Task: estimate the r²SCAN+rVV10 result for non-polar orthorhombic (Pbcn) HfO2 (clamped to the polar phase's (001) plane at 0% biaxial strain, in its own lowest orientation).
Answer: Bader charge of Hf (average) 2.75 e and Bader charge of O (average) -1.37 e

Q: What does r²SCAN+rVV10 give for o-Hf0.5Zr0.5O2 (Pca2₁, polar) ((001) film, in-plane biaxial strain +2%, a single quasi-random Hf16Zr16O64 configuration)?
A: The Bader charge of Hf (average) is 2.74 e, the Bader charge of Zr (average) is 2.69 e and the Bader charge of O (average) is -1.36 e.

Q: What does r²SCAN+rVV10 give for monoclinic (P21/c) Hf0.5Zr0.5O2 with uncompensated vacancies on 1.56% of the O sites (clamped to the polar phase's (111) plane at +2% biaxial strain, in its own lowest orientation, one quasi-random Hf16Zr16O63 cell)?
A: The Bader charge of Hf (average) is 2.72 e, the Bader charge of Zr (average) is 2.60 e and the Bader charge of O (average) is -1.35 e.